Calculated properties

AlN, layered hexagonal, buckling suppressed by constraint, Si dopant on 6.25% and compensating V_cation on 2.08% of cation sites (clamped to the wurtzite phase's (0001) plane at -2% biaxial strain, one quasi-random Al44Si3N48 cell) was studied in HSE06 on r2SCAN+rVV10 geometries (remark: this method missed its lab check), where its calculated band gap (counting any defect levels) equals 4.71 eV.